Calculated properties

Task: estimate the r2SCAN+D3(BJ) result for zirconium tritelluride (Cmcm) (under an applied pressure of 4.5 GPa).
Answer: unit-cell edge length a 5.816 Å, cell parameter along the b axis 19.39 Å, lattice parameter c 3.835 Å, theoretical density 7.280 g/cm3, mean nearest-neighbour distance 2.878 Å and average first-shell bond length around the Te site 2.958 Å
In experiments on ZrTe3 (P21/m) at ambient pressure, the density is 6970 kg/m³.

Task: estimate the BLYP result for Ti2In2O7 (C2/m) (remark: doubtful: it includes the strain energy of another functional's geometry).
Answer: ΔH_f -2.4 eV atom⁻¹

Task: estimate the MS2 result for BiAlCa2O6 (I4/m).
Answer: conduction-band effective mass 0.38 m_0

Q: What does AM05+U give for K2BaMnV2O8 (P-3m1) (+2% biaxial strain in the (11-20) plane) (remark: doubtful: the result may have an error that comes from the set-up or the analysis)?
A: The conduction-band effective mass is 2.21 m_0.

Task: estimate the PBEsol+D3(BJ) result for In8P3Sb5 (P3m1) (remark: doubtful: it includes the strain energy of another functional's geometry).
Answer: ΔH_f 0.0 eV atom⁻¹

Task: estimate the SevenNet-0 (machine-learned potential) result for PbCoRhTi (F-43m) (remark: not the ground state; without LO-TO splitting).
Answer: highest-frequency Γ mode without LO–TO splitting 158 cm-1

Q: What does r2SCAN+SOC give for Ba2SrY3Ag3Ga3 (Imm2)?
A: The mean density of states in a window of roughly ±0.4 eV centred on E_F is 0.648 states/eV per atom.

Q: What does r²SCAN give for TiCuAu2Te4 (I-42m)?
A: The c33 is 65.17 GPa, the c44 is 6.71 GPa and the isotropic Poisson ratio (VRH) is 0.459.

Q: What does r²SCAN give for Co4Nb3Ge4 (Immm)?
A: The theoretical density is 8.836 g/cm3, the mean nearest-neighbour distance is 2.420 Å, the unit-cell edge length a is 3.762 Å, the cell parameter along the b axis is 6.470 Å, the lattice parameter c is 12.43 Å and the average first-shell bond length around the Nb site is 2.748 Å.

Q: What does PBEsol give for Zn4HgMg3Se8 (P3m1) (-3% isotropic strain within the (0001) plane)?
A: The atomic volume is 24 Å3/atom.

Q: What does r²SCAN give for Hf5ZrSe3 (R3)?
A: The computed band gap is 0.0 eV.

Q: What does DD-RSH-CAM give for BaNbSbO6 (P312)?
A: The computed band gap is 5.6 eV.

Task: estimate the PBEsol+DMFT result for Au2Pd (C2/m) ([010] axis strained uniaxially by -3.6%).
Answer: maximum long-time d-shell magnetic moment in the paramagnetic phase 0.014 Bohr magnetons, largest instantaneous d-shell magnetic moment 0.617 Bohr magnetons and quasi-particle mass in units of the bare band mass 1.022

Task: estimate the PBEsol result for InCuSbS4 (Imma).
Answer: Θ_D (elastic) 290.1 K

Task: estimate the TM result for NiFeAs (P-62m) (parallel spins).
Answer: mean density of states in a window of roughly ±0.2 eV centred on E_F 0.781 states/eV per atom, electron spin polarization in an energy window around E_F -27.90 % and largest local magnetic moment (spin contribution) 1.955 Bohr magnetons

Task: estimate the HSE06+D3(BJ) result for C17H22O5S (P1) (under an applied pressure of 6 GPa) (remark: doubtful: the cell isn't fully relaxed).
Answer: conduction-band effective mass 6.95 m_0

Q: What does rev-vdW-DF2 give for GeBi2Te4 (R-3m) (R-3m order with 20% unlike pairs)?
A: The atomic volume is 33 Å3/atom.

Q: What does r²SCAN give for Ga6Zr (Fm-3m)?
A: The ΔH_f is -0.2 eV atom⁻¹.

Task: estimate the PBEsol result for In4Hf2GeO12 (P1) (on the lattice of In4Hf2SnO12) (remark: doubtful).
Answer: m_h* (harmonic average over directions) 5.295 m_0

Q: What does r2SCAN-L give for Cu2Rh (Cmcm) (at the lattice parameters of NiCu2)?
A: The mean density of states in a window of roughly ±0.2 eV centred on E_F is 0.998 states/eV per atom.

Q: What does mTASK give for KCN (Cc) (at 2 GPa)?
A: The computed band gap is 7.2 eV.

Task: estimate the HSE06 result for SrB2S4 (Cccm).
Answer: conduction-band effective mass 0.62 m_0

Q: What does optB88-vdW give for VMnIrRh (Pmmm) (+1.5% biaxial strain in the (001) plane) (remark: doubtful)?
A: The mean density of states in a window of roughly ±0.2 eV centred on E_F is 0.876 states/eV per atom, the Fermi velocity averaged over the Fermi surface is 4.126 10⁵ m/s, the electron spin polarization in an energy window around E_F is -29.35 % and the largest local magnetic moment (spin contribution) is 2.250 Bohr magnetons.

Q: What does PBEsol give for In3Co4Ge (P4/mmm) (under an applied pressure of 10 GPa)?
A: The unit-cell edge length a is 2.881 Å, the lattice parameter c is 12.63 Å, the theoretical density is 10.35 g/cm3, the mean nearest-neighbour distance is 2.535 Å and the average first-shell bond length around the In site is 2.749 Å.